## TiP<sub>2</sub>O<sub>6</sub>F<sub>2</sub> (P-3), atomically thin sheet, 1 layer
LDA+U results
E<sub>vac</sub> − E<sub>VBM</sub>: 8.41 eV

## KNa<sub>2</sub>VSe<sub>4</sub> (I-42m), (100) face, 7.5 Å film
HSE06 hybrid DFT results
E<sub>vac</sub> − E<sub>VBM</sub>: 6.13 eV

## YWN<sub>3</sub> (Pmc2<sub>1</sub>), (010) face, 17.7 Å film
HISS results
E<sub>vac</sub> − E<sub>VBM</sub>: 5.86 eV

## Na<sub>4</sub>HgP<sub>2</sub> (R-3m), (11-20) face, 7.5 Å film
DFT (PBEsol) results
E<sub>vac</sub> − E<sub>VBM</sub>: 3.52 eV

## GeSi5 (Pmn21), (010) surface, 11.6 Å film, hydrogen-capped
HSE06 hybrid DFT results
E<sub>vac</sub> − E<sub>VBM</sub>: 5.05 eV

## MgZn<sub>2</sub>N<sub>2</sub> (P-3m1), (10-11) face, 7.7 Å film
optPBE-vdW results
E<sub>vac</sub> − E<sub>VBM</sub>: 4.20 eV

## MgTe (Pmmn), (010) face, 7.0 Å film
BLYP results
E<sub>vac</sub> − E<sub>VBM</sub>: 5.07 eV

## Cs<sub>2</sub>GeCl<sub>5</sub>Br (I4mm), (100) face, 11.0 Å film
DFT-LDA results
E<sub>vac</sub> − E<sub>VBM</sub>: 6.80 eV

## RuAsSe (P2<sub>1</sub>/c), (010) face, 9.1 Å film
MVS results
E<sub>vac</sub> − E<sub>VBM</sub>: 4.83 eV

## PtSe<sub>2</sub> (R-3m), atomically thin sheet, 1 layer
r2SCAN meta-GGA results
E<sub>vac</sub> − E<sub>VBM</sub>: 5.92 eV

## YNbN2O (Pmc21), (010) surface, 6.2 Å film
r2SCAN meta-GGA results
E<sub>vac</sub> − E<sub>VBM</sub>: 5.45 eV

## CdZn3S3Se (Cm), (010) surface, 3.9 Å film
HSE06 hybrid DFT results
E<sub>vac</sub> − E<sub>VBM</sub>: 6.87 eV